Calculated properties

We ran HISS on oxygen vacancy (V_O) close to the interface between amorphous SiO2 and amorphous InGaZnO4 (model 2) (z = 6.6 Å into amorphous InGaZnO4, with z = 0 at interface 1) (remark: one site in one model; a metastable level in HSE06; the glass itself may hold the carrier; a nearby site is lower; a lower state of another sort isn't counted; a lower structure may be missing; the same calculation in HSE06 missed its lab check) and found that its thermodynamic charge-state transition energy (+2/+1) measured from the valence band top of amorphous InGaZnO4 is 3.19 eV.